Formula  Symmetry  Case  Functional  Result
Mo1 N3 W2  R32  -  DFT-PBE  bulk modulus 366 GPa
La1 O1 S1  Cmce  (110) surface plane, 10.7 Å thick film  revTPSS  electron affinity 1.5 eV
Al1 As2 In2 Sb1  Imm2  -  PET-OMAD-S+D3(BJ) (machine-learned potential)  elastic Debye temperature 239.6 K
ZnHfO3  R3c  -  DFT-PBEsol  computed band gap 3.5 eV